First-principles data

B3 AlAs by strained cells' levels (r2SCAN, without spin-orbit coupling) → deformation potential Ξ of the conduction band 2.4 eV